| crystal | space group | case | theory | remark | result |
|---|---|---|---|---|---|
| HfTiVInC | No. 47 | - | vdW-DF2 | doubtful: the cell and its end members may not have kept one structure | mixing energy relative to HfTi₂InC and HfV₂InC in the P4/mmm structure -21.69 meV/atom |
| MgLa₂SiO₆ | No. 87 | (001)-plane biaxial strain: +2.4%, cell clamped out of plane | DD-r2SCANH+SOC | - | theoretical smallest valence-to-conduction band gap at the same k-point 6.010 eV |
| MgZnIn₄O₈ | No. 216 | -1.5% strain applied along the [111] axis | r2SCAN+rVV10 | - | mean atomic volume 12.6 Å^3/atom |
| ScAsTe | No. 129 | - | BEEF-vdW | without LO-TO splitting | maximum zone-center phonon frequency (no LO-TO splitting) 210 cm-1 |